Within scalar-relativistic r²SCAN, a free pair of neutral helium atoms (lowest-energy spin-unrestricted solution found) is found to have a net number of unpaired electrons at 0.05 Å of 0.00, a net number of unpaired electrons at 0.07 Å of 0.00, a net number of unpaired electrons at 0.25 Å of 2, a net number of unpaired electrons at 0.3 Å of 2, a net number of unpaired electrons at 0.4 Å of 0.00 and a net number of unpaired electrons at 0.45 Å of 0.00. Within scalar-relativistic CCSD(T), the isolated neutral Cd–Hg diatomic system (lowest-energy spin-unrestricted solution found) (remark: unlike r2SCAN's) is found to have a net number of unpaired electrons at 1.5 Å of 0.00. Within scalar-relativistic r²SCAN, the isolated neutral Nb–Ru diatomic system (lowest-energy spin-unrestricted solution found) is found to have a net number of unpaired electrons at 0.8 Å of 1, a net number of unpaired electrons at 0.9 Å of 1, a net number of unpaired electrons at 1 Å of 1, a net number of unpaired electrons at 1.1 Å of 1, a net number of unpaired electrons at 1.2 Å of 1 and a net number of unpaired electrons at 1.3 Å of 1. Within scalar-relativistic r²SCAN, the isolated neutral Ne–I diatomic system (lowest-energy spin-unrestricted solution found) is found to have a net number of unpaired electrons at 1.8 Å of 1, a net number of unpaired electrons at 2 Å of 1, a net number of unpaired electrons at 2.2 Å of 1, a net number of unpaired electrons at 2.4 Å of 1, a net number of unpaired electrons at 2.6 Å of 1 and a net number of unpaired electrons at 2.8 Å of 1.